[DFT-PBEsol] tetragonal NaLiCdSnTe4 [I-4]: bulk modulus = 23 GPa